Simulation summary

r²SCAN+rVV10 on rev-vdW-DF2 geometries run on (111) face of bare iridium, ordered monolayer of the sulfonic acid C6H6O3S (R-SO3H → RSO3* + ½ H2, R = phenyl), 3.93 molecules/nm², 2 per cell (remark: not checked against measurements) finished: bare-substrate work function = 5.64 eV
BEEF-vdW on rev-vdW-DF2 geometries run on bare Al(111), ordered monolayer of the amine C8H19N (R-NH2 → RNH2*, R = octyl), 4.84 molecules per nm², 1 per cell (remark: not checked against measurements) finished: bare-substrate work function = 4.32 eV